First-principles data

gaseous ZrHCl, name: chlorohydridozirconium by ωB97X-D3(BJ) → harmonic vibrational wavenumber (mode 1 of 3, in increasing order) 326 cm-1, harmonic vibrational wavenumber (mode 2 of 3, in increasing order) 407 cm-1, harmonic vibrational wavenumber (mode 3 of 3, in increasing order) 1636 cm-1
low-density non-crystalline InGaZnO₄ (mass density 5.53 g/cm³), Zn atom (neighbours O at 1.85, 1.96, 1.99 and 2.04 Å; nearest metal In at 3.08 Å; 3.91 Å from the defect) at interstitial H (charge 0; as H on metal; nearest metals Zn at 1.7 Å, Zn at 1.7 Å, Ga at 3.0 Å, Zn at 3.3 Å and In at 3.4 Å) by LAK on r²SCAN geometries (remark: a learned potential made the glass; the structure isn't a minimum in HSE06; the isotropic part lacks core polarization; this form is never the stable one in HSE06) → contact hyperfine coupling to the Zn-67 nucleus 11.0 MHz, ⁶⁷Zn hyperfine principal value (smallest in magnitude) 8.0 MHz, zinc-67 principal hyperfine parameter A of intermediate magnitude 9.6 MHz, largest-magnitude ⁶⁷Zn A-tensor principal component 15.3 MHz